Computed values

ωB97X-D3(BJ) run on gaseous AlMe2(NHMe)⁻, doublet, anion of: dimethyl(methylamido)aluminium (remark: the ion is at best metastable) finished: Hirshfeld charge on the Al atom = 0.05 e, Hirshfeld charge on each methyl ligand = -0.34 e, Hirshfeld charge on the methylamido ligand = -0.36 e, Hirshfeld spin population on the Al atom = 0.73, Hirshfeld spin population on each methyl ligand = 0.09, Hirshfeld spin population on the methylamido ligand = 0.09